According to r2SCAN+rVV10, C16H10CuN12 (P-1) has an electrons per atom (filled shells, H 1s) of 0.6 and a band centre from the valence band top (filled shells, H 1s) of -6.15 eV. At the DFT-r2SCAN level, PtAg4Au7 (P-1) shows an electrons per atom (filled shells, Pt 5d) of 9.3, a band centre from the Fermi level (filled shells, Pt 5d) of -2.41 eV, an electrons per atom (filled shells, Ag 4d) of 9.9, a band centre from the Fermi level (filled shells, Ag 4d) of -4.55 eV, an electrons per atom (filled shells, Au 5d) of 9.8 and a band centre from the Fermi level (filled shells, Au 5d) of -4.28 eV.